DFT results

La2Cr2O3Te2 (I4/mmm) | GGA-PBEsol (remark: not the ground state) | lowest Γ-point phonon frequency excluding acoustic modes (imaginary reported as negative): 66.52 cm-1